First-principles data

With PET-OMAD-S (machine-learned potential), we obtain for tetragonal Ag2PtY (#139) a second-order elastic constant C44 of 51.41 GPa, a νH of 0.340, a longitudinal wave velocity of the polycrystalline aggregate of 3.828 km s⁻¹, a polycrystalline shear wave velocity of 1.883 km s⁻¹ and an elastic Debye temperature θD of 239.3 K.
Calculations on a (10-10)-oriented hexagonal InIrHf surface (#189) (22.1 Å film) with vdW-DF3-opt1 (remark: doubtful: it includes the strain energy of another functional's geometry) yield a surface energy γ of 2.0 J m-2.
Calculations on Co4Pt5Ni4 (I4/m) with EAM (force field) yield a mean atomic volume of 12 Å³/atom.
With r2SCAN+rVV10, we obtain for a (110)-oriented tetragonal CrGeO4 surface (#109) (8.8 Å film) a magnetization M of 0.3 μB per atom.
With evGW0@PBEsol, we obtain for monoclinic Os2SiGe (#4) an E_onset (α = 10 μm⁻¹) of 1.320 eV, a 589 nm reflectivity of 48.52 %, a refractive index at a wavelength of 589 nm of 5.115, an absorption index k at 589 nm of 1.533, a refractive index at a wavelength of 193 nm of 3.268 and an absorption index k at 193 nm of 2.275.
Calculations on PdRuF6 (R-3) with DFT-r2SCAN (remark: doubtful: a missing or small moment may come from starting with too little spin, or none) yield a spin polarization around the Fermi energy of 2.19 %.
Calculations on a neutral selenium vacancy (V_Se) (next to 1 Ta and 2 W) in monoclinic W2TaS4Se2 (#8) (27-atom cell) with rVV10 yield an average DOS within approximately ±0.4 eV of the Fermi level of 0.432 states/eV per atom.
Calculations on monoclinic Ni2ZrHf2Si3 (#12) with DFT-HSE06 yield an average DOS within approximately ±0.4 eV of the Fermi level of 0.351 states/eV per atom.
With DFT-r2SCAN, we obtain for monoclinic Co3Ge4 (#12) a calculated band-gap energy of 0.0 eV.
Calculations on a (101)-oriented tetragonal Al4Co5Ti surface (#123) (11.2 Å film) with DFT-PBEsol yield a mean distance to the closest neighbouring atom of 2.408 Å, a slab thickness between the outermost nuclei of 10.39 Å and a min. internuclear distance of 2.294 Å.
With HISS, we obtain for a (100)-oriented orthorhombic bismuth manganese trioxide surface (#62) (8.4 Å film) a magnetization M of 0.8 μB per atom.
With DFT-r2SCAN, we obtain for MgCoAs (Pnma) an E_form of -0.4 eV/atom.
With DFT-HSE06, we obtain for a (10-10) film of Zr6VGa2 (about 13 Å thick (on the ordered crystal's own axes), with In for the outermost Ga) an average DOS within approximately ±0.2 eV of the Fermi level of 0.782 states/eV per atom.
Calculations on trigonal Cd6S2Se3Te (#157) with DFT-PBEsol yield an elastic Debye temperature θD of 185.6 K.
With HISS, we obtain for a (110)-oriented tetragonal MgBa5 surface (#123) (6.1 Å film) (remark: doubtful: it includes the strain energy of another functional's geometry) a surface energy γ of 0.3 J m-2.
With DFT-r2SCAN, we obtain for a cadmium-on-mercury substitution (Cd_Hg) in tetragonal Hg2Rh (#123) (1 in 16) an energy of substitution of -0.3 eV.
Calculations on the (010) surface of Ga2SSe2 (Cm) (9.4 Å film) with DFT-r2SCAN yield an E_vac − E_CBM of 3.7 eV.
Calculations on a neutral palladium-on-tellurium antisite (Pd_Te) in hexagonal PdSrTe (#194) (24-atom cell) with DFT-PBEsol yield a calculated E_LUMO − E_HOMO of 0.000 eV.
Calculations on a (110)-oriented cubic ScNaCs2H6 surface (#225) (12.5 Å film) with rSCAN (remark: doubtful: it includes the strain energy of another functional's geometry) yield a surface energy γ of 0.3 J m-2.
Calculations on the (100) surface of RhCu3 (I4/mmm) (5.5 Å film) with DFT-HSE06 yield a work function φ of 4.5 eV.
Calculations on an arsenic-on-tellurium substitution (As_Te) (site 2 of 3) in orthorhombic Cd3SeTe2 (#21) (12.5% As) with DFT-PBEsol (remark: doubtful) yield a total magnetic moment per cell of 0.221 μB and a largest on-site spin moment of 0.057 μB.
Calculations on monoclinic scandium sesquitelluride (#12) with DFT-PBEsol yield an E_form of -1.2 eV/atom.
Calculations on the (001) surface of Rb2CoF4 (I4/mmm) (13.7 Å film) with DFT-r2SCAN yield a work function φ of 2.3 eV.
Calculations on monoclinic Al4Ga2In3ScN10 (#5) with MS0 (remark: doubtful) yield an orientationally averaged effective hole mass (harmonic average) of 0.941 m0.
Calculations on orthorhombic NiFe2Te2 (#72) with BEEF-vdW yield a magnetization M of 1.1 μB per atom.
With DFT-PBEsol, we obtain for a (001) slab of Al2AuZr (about 13 Å thick (on the ordered crystal's own axes)) a lattice constant a of 4.089 Å, a unit-cell edge length b of 10.23 Å, a mean distance to the closest neighbouring atom of 2.653 Å and a vertical height h between the lowest and highest atoms of 12.52 Å.
With DFT-r2SCAN, we obtain for Sr3Al2SnO9 (P-3m1) an E_form of -2.7 eV/atom.
Calculations on a phosphorus-on-silicon substitution (P_Si) (site 8 of 8) in orthorhombic Si4CGe3 (#25) (6.25% P) with DFT-PBEsol yield an average DOS within approximately ±0.4 eV of the Fermi level of 0.143 states/eV per atom.
Calculations on Sr8Te5Se (C2/m) with DFT-HSE06 (remark: doubtful: it includes the strain energy of another functional's geometry) yield an energy relative to the composition-weighted average of Sr4Te3 and Sr4Se3 in their R-3m forms of 7.786 meV atom⁻¹.
With DD-RSH-CAM, we obtain for a neutral O vacancy (site 3 of 4) in MgCdZn6O8 (P3m1) (32-atom cell) a calculated maximum gap around the Fermi energy of 2.564 eV and a calculated E_LUMO − E_HOMO of 2.564 eV.
With DFT-HSE06, we obtain for monoclinic AuCsTe2Se (#15) an E_form of -0.5 eV/atom.
With DFT-PBEsol, we obtain for a neutral calcium vacancy (V_Ca) (11-fold site) in monoclinic PtCa2Ge2 (#12) (30-atom cell) an average DOS within approximately ±0.4 eV of the Fermi level of 0.475 states/eV per atom.